GGA-PBEsol predicts that NiPt₂(001) surface in No. 141 (17.1 Å slab) has a work function φ of 5.5 eV.